Simulation summary

formula; symmetry; method; excited-electron lifetime at 2 eV from one-shot GW [fs]; hot-electron inelastic mean free path at 2 eV calculated with G0W0 [nm]; hot-electron inelastic mean free path at 5 eV calculated with G0W0 [nm]; hot-hole lifetime at 2 eV (G0W0) [fs]; hot-hole inelastic mean free path λh at 2 eV from one-shot GW [nm]
Ti2CAs; P63/mmc, hexagonal; G₀W₀@r2SCAN; 6.3; 1.9; 0.4; 7.1; 3.7